First-principles data

* bare bixbyite Y2O3(111), recoil ejection of O from the surface, outermost O atom with 3 O-Y bonds to the surface, 10.19 eV recoil along the outward surface normal, 1.94 nm² cell, 0 K, single trajectory: r2SCAN molecular dynamics restoring force on O at 4.94 fs 3.76 eV/Å, restoring force on O at 10.41 fs 4.95 eV/Å, restoring force on O at 15.8 fs 4.51 eV/Å, restoring force on O at 23.86 fs 2.34 eV/Å, restoring force on O at 33.86 fs 0.93 eV/Å, restoring force on O at 43.33 fs 0.65 eV/Å